Calculated properties

monoclinic MoS₂Te₂W [Pm], ultrathin sheet, 2-layer stack / optB86b-vdW / density of states within about 0.2 eV of the Fermi level 0.256 states/eV per atom
NiAs-type BiRh / PW91 / density of states within about 0.2 eV of the Fermi level 0.649 states/eV per atom / mean Fermi velocity 6.042 10⁵ m/s
ZrPtSi2 [Pmn21], (100) surface, 6.1 Å film / r2SCAN meta-GGA / density of states within about 0.2 eV of the Fermi level 0.471 states/eV per atom
MnPBr [Pca21], (100) surface, 11.7 Å film / DFT-LDA (remark: not the ground state) / density of states within about 0.2 eV of the Fermi level 0.475 states/eV per atom / spin polarisation near the Fermi level -57.07 % / largest spin moment on one atom 3.984 μB
W (tungsten), (110) face, film thickness 6.7 Å / PW91 / density of states within about 0.2 eV of the Fermi level 0.881 states/eV per atom
rhombohedral BeCSiTe [R3m] / PBE+D3(BJ) / density of states within about 0.2 eV of the Fermi level 0.194 states/eV per atom / mean Fermi velocity 6.029 10⁵ m/s
ZrTiInN [P-6m2] / r2SCAN meta-GGA / density of states within about 0.2 eV of the Fermi level 0.493 states/eV per atom
tetragonal GeSbTi [P4/nmm] / GGA-PBE / density of states within about 0.2 eV of the Fermi level 0.442 states/eV per atom
fluorite-type LaH2 [Fm-3m], (110) surface, 4.0 Å film / r2SCAN meta-GGA / density of states within about 0.2 eV of the Fermi level 0.409 states/eV per atom
CrTe (chromium monotelluride), film, in (10-10) orientation,, around 10 angstroms thick, outermost tellurium swapped out for selenium / GGA-PBE / density of states within about 0.2 eV of the Fermi level 0.595 states/eV per atom / spin polarisation near the Fermi level 31.04 % / largest spin moment on one atom 3.381 μB
WMo3 [Cmmm], (010) surface, 8.9 Å film / GGA-PBE (remark: doubtful) / density of states within about 0.2 eV of the Fermi level 0.984 states/eV per atom
NbTa, film, in (100) orientation,, roughly 10 Å in thickness, corresponding to a {100} face of the cubic parent / r2SCAN meta-GGA / density of states within about 0.2 eV of the Fermi level 0.814 states/eV per atom
cubic Fe (iron) [Fm-3m], (110) face, film thickness 10.8 Å / revPBE (remark: doubtful) / density of states within about 0.2 eV of the Fermi level 1.792 states/eV per atom
C40 NbSi2 [P6422], (0001) surface, 17.5 Å film / DFT-LDA / density of states within about 0.2 eV of the Fermi level 0.606 states/eV per atom
pyrite-type cobalt ditelluride(110) surface, film thickness 8.9 Å / DFT-LDA / density of states within about 0.2 eV of the Fermi level 0.729 states/eV per atom
GeSb2Se4 [R-3m] / DFT-LDA (remark: doubtful) / density of states within about 0.2 eV of the Fermi level 0.280 states/eV per atom
As₂CrMn, film, in (010) orientation,, ~12 Å thick, indexed on the ordered crystal's axes, outermost Cr replaced by V / r2SCAN meta-GGA / density of states within about 0.2 eV of the Fermi level 0.721 states/eV per atom / spin polarisation near the Fermi level 12.97 % / largest spin moment on one atom 2.695 μB
trigonal N₃Ti₂Zr(10-10) surface [P-3m1], film thickness 8.0 Å / PW91 / density of states within about 0.2 eV of the Fermi level 0.533 states/eV per atom
NaCl-type lanthanum arsenide(110) surface, film thickness 6.6 Å / r2SCAN meta-GGA / density of states within about 0.2 eV of the Fermi level 0.462 states/eV per atom
L10 MnGa [P4/mmm], (110) surface, 9.4 Å film / DFT-LDA / density of states within about 0.2 eV of the Fermi level 0.679 states/eV per atom / spin polarisation near the Fermi level -3.89 % / largest spin moment on one atom 2.514 μB
Au (gold), film, in (111) orientation,, thickness t ≈ 13 Å / r2SCAN meta-GGA / density of states within about 0.2 eV of the Fermi level 0.246 states/eV per atom
orthorhombic IrPt [Pmmn] / r2SCAN meta-GGA / density of states within about 0.2 eV of the Fermi level 1.039 states/eV per atom / mean Fermi velocity 4.184 10⁵ m/s
trigonal CNbTa(11-20) surface [P3m1], film thickness 4.7 Å / r2SCAN meta-GGA / density of states within about 0.2 eV of the Fermi level 0.789 states/eV per atom
hexagonal N₂TiZr(11-20) surface [P-6m2], film thickness 4.6 Å / PW91 / density of states within about 0.2 eV of the Fermi level 0.673 states/eV per atom